First-principles data

With AFQMC on cohesion (against r2SCAN), we obtain for rhombohedral Mg3Be4CO2N2 [#166] a cohesive energy correction ΔE_coh from AFQMC of -0.12 eV per atom. Calculations on monoclinic Co3TiS5 [#12] with r2SCAN+rVV10 yield a magnetic moment of 0.0 μB per atom. Calculations on monoclinic AuSn2SiAs3 [#7] with r2SCAN+rVV10 yield a volume of 24 Å³/atom. Calculations on orthorhombic TiCoZnSb2 [#31] with r2SCAN+rVV10 yield a volumetric mass density of 7.01 g/cm^3, a signed distance to the hull of all other phases (positive above) of 74 meV/atom, a cohesive energy of the solid of 3.79 eV per atom and a Fermi-level density of states of 0.04 per eV per atom. Calculations on tetragonal Y2Cu2O5 [#141] with HSE06 yield a computed band gap E_g of 2.1 eV. With r2SCAN, we obtain for monoclinic Cs5KAsI3 [#11] a magnetic moment of 0.0 μB per atom. With r2SCAN, we obtain for ZnAuF3 [P21/c] a volumetric mass density of 8.09 g/cm^3, a signed distance to the hull of all other phases (positive above) of 47 meV/atom, a cohesive energy of the solid of 3.34 eV per atom and a Fermi-level density of states of 0.18 per eV per atom. With PBEsol+DMFT at 600 K with a fixed double counting, paramagnetic, we obtain for HfMoMn4 [F-43m] (double counting: fixed, bands: pbesol, kelvin: 600) an E_g (DMFT, paramagnetic) of 0.0 eV, a m*/m_DFT from DMFT of 2.79, an electronic specific heat coefficient γ per formula unit from dynamical mean-field theory of 79.3 mJ/(mol K²), a maximum persistent local magnetic moment along one axis in the paramagnetic state (DMFT) of 1.55 μB and a maximum DMFT instantaneous local moment √⟨m_z²⟩ of 2.55 μB. Calculations on wollastonite-type calcium metagermanate with r2SCAN yield a computed band gap E_g of 4.3 eV. With r2SCAN+rVV10, we obtain for rhombohedral Si2O3NH [#166] a magnetic moment of 0.0 μB per atom. With r2SCAN+U, we obtain for GaTiO3 [Pbam] an enthalpy of formation of -2.7 eV per atom. With r2SCAN, we obtain for monoclinic Cu2Hg2SnSe5 [#5] a volumetric mass density of 6.76 g/cm^3, a signed distance to the hull of all other phases (positive above) of 6 meV/atom, a cohesive energy of the solid of 2.77 eV per atom and a Fermi-level density of states of 0.01 per eV per atom. Calculations on rhombohedral MgW2MoN6 [#160] with PBEsol yield a volume of 9 Å³/atom. Calculations on tetragonal Sn2VO6 [#136] with r2SCAN+U+rVV10 yield a volumetric mass density of 6.31 g/cm^3 and a signed distance to the hull of all other phases (positive above) of 18 meV/atom. With r2SCAN, we obtain for the (101) surface of orthorhombic strontium zirconate (SrZrO3) [#62] a surface energy γ of 1.3 J m-2. With r2SCAN, we obtain for InTiN2 [R3m] a volumetric mass density of 5.83 g/cm^3, a signed distance to the hull of all other phases (positive above) of 85 meV/atom, a cohesive energy of the solid of 5.12 eV per atom and a Fermi-level density of states of 0.19 per eV per atom. Calculations on the (20-1) surface of monoclinic Y2Cr2C3 [#12] with r2SCAN yield a surface energy γ of 1.8 J m-2. Calculations on hexagonal CuFeRh2O5 [#187] with r2SCANh yield a computed band gap E_g of 1.2 eV. Calculations on Ba3Ni2O5 [Cmce] with r2SCAN+U yield a magnetic moment of 0.0 μB per atom. With r2SCAN+U, we obtain for trigonal MnFeZr2O5N [#157] an energy lowering from the trial's own spin structure to the most stable one found, whether collinear or non-collinear of 14.2 meV per magnetic atom, a noncollinear stabilization energy with the crystal structure held fixed of 17.4 meV per magnetic atom, a relative spin angle θ for the closest neighbors that are not collinear of 120 deg, a noncollinear (NCL) energy gain ΔE vs. the lowest collinear (CL) state of 13.8 meV per magnetic atom, an energy lowering from the most stable planar or collinear to a non-coplanar spin structure of 0.0 meV per magnetic atom and a stabilization energy of the lowest collinear or noncollinear state relative to the ferromagnet of 201 meV per magnetic atom. Calculations on triclinic Mo5S16 [#1] with r2SCAN+rVV10 yield a compression modulus of 34 GPa. Calculations on the (103) surface of ThFe2Ge2 [I4/mmm] with r2SCAN yield a surface energy γ of 1.1 J m-2. With an optimally tuned hybrid (PBE-based), we obtain for Sr3PbTe4 [Pm-3m] an optimally tuned short-range exact-exchange fraction of 33.8 % and a spread of the Wannier function used for tuning of 4.77 Å². With r2SCAN, we obtain for the (102) surface of tetragonal CaNi2Si2 [#139] (nonmagnetic calculation) a surface energy γ of 1.4 J m-2.